Simulation summary

Q: What does r2SCAN molecular dynamics give for one impact of a neutral 15 eV Ar atom on clean Si(100)-p(2×2) with buckled dimers (incidence: normal, aim offset: 0.1 Å from the highest Si, impact parameters: 0.10 Å (Si, top) and 1.82 Å (Si, 1.4 Å below top), slab: 0 K) (remark: one trajectory, not a mean)?
A: The kinetic energy of the retained atoms at the end of the 517 fs run is 4.29 eV, the ΔE_pot at end of run (517 fs) is 5.59 eV and the energy dissipated by the damping representing the surrounding solid by the end of the 517 fs run is 4.38 eV.

Q: What does rev-vdW-DF2 give for the reaction CH2* + O* → CH* + OH* on Ru(10-15) (remark: not checked against measurements)?
A: The reaction energy with each species adsorbed separately is -0.20 eV.

Task: estimate the PBE0-D3(BJ)//ωB97X-D3(BJ) result for gaseous ZnMeEt (name: ethyl(methyl)zinc).
Answer: IP_vert 8.77 eV

Task: estimate the LAK on r2SCAN geometries result for an O atom (bonded to 2 In and 1 Ga; 3.73 Å from the defect) at interstitial H (charge +1; as a hydroxyl; nearest metals In at 2.6 Å, In at 2.7 Å, Zn at 2.8 Å, Zn at 3.0 Å and In at 3.1 Å) in low-density amorphous structure of InGaZnO4 at 5.53 grams per cubic centimetre (remark: such values missed their lab check; a learned potential made the glass).
Answer: ¹⁷O NMR quadrupolar coupling parameter C_Q 4.99 MHz

Q: What does r²SCAN give for a Mg-for-Al substitution in zinc blende AlSb (charge state -1)?
A: The off-centre shift of magnesium relative to the lattice site is 0.00 angstrom.

Q: What does HSE06-D3(BJ)//r2SCAN+rVV10 give for SiH3Cl adsorbed on clean Ge(100)-p(2×2) with buckled dimers (1.28 nm² supercell) (remark: not checked against measurements)?
A: The molecular ΔE_ads (negative for binding) is -0.57 eV.

Task: estimate the r2SCAN with HSE06 band edges + a polaron self-interaction correction result for Hf on Al's site in zinc-blende AlAs (F-43m) (remark: this method missed its lab check on levels).
Answer: zero-phonon line for hole capture in charge state 0 1.66 eV, dFC (hole capture, initial charge state 0) 0.15 eV, ⟨ħω⟩ (h⁺ capture, initial q = 0) 34 meV, lower bound on the Huang–Rhys factor S for hole capture in charge state 0 4.4, classical activation barrier to radiationless hole capture at a centre of charge 0 3.81 eV and PL FWHM (300 K, hole capture, initial charge 0) 0.22 eV

Task: estimate the transition-state theory on optB88-vdW//r2SCAN+rVV10 result for the reaction PhPO3H2 → C6H6O3P* + H* (by O-H scission; PhPO3H2 = phenylphosphonic acid) on bare Mo(110) (1.12 nm² cell, gas at 10 Pa) (remark: r2SCAN+rVV10 missed its lab check on sticking probabilities).
Answer: log10 of the net rate per site in s⁻¹ at 150 °C, for this reaction in the absence of competing ones 4.3, log10 of the net rate per site in s⁻¹ at 250 °C, for this reaction in the absence of competing ones 4.3, log10 of the net rate per site in s⁻¹ at 350 °C, for this reaction in the absence of competing ones 4.2 and log10 of the net rate per site in s⁻¹ at 450 °C, for this reaction in the absence of competing ones 4.2